* W(110) (bare) vs. AlN(0001) (top Al atoms: 75% NH2, 25% NH3), initial uptake of tetrakis(dimethylamido)hafnium after the inhibitor (dimethylamino)trimethylsilane (100 Pa; a full layer wherever it stays), precursor at 10 Pa: transition-state theory on rev-vdW-DF2//r²SCAN+rVV10 (no better than guessing on published processes) (remark: this method missed its lab check on sticking probabilities; first steps on ideal surfaces, not a film's selectivity; this approach missed its lab check on selectivity; uptake on W(110) may be too high) log10 of the relative uptake rate on W(110) versus AlN at 150 °C -3.1, log10 of the relative uptake rate on W(110) versus AlN at 250 °C -3.0, log10 of the relative uptake rate on W(110) versus AlN at 350 °C -2.9